Q: What does r2SCAN meta-GGA give for hexagonal CrNiAs (space group P-62m)?
A: The Bader partial charge averaged over Cr sites is 0.96 e, the Bader partial charge averaged over Ni sites is -0.09 e and the Bader partial charge averaged over As sites is -0.87 e.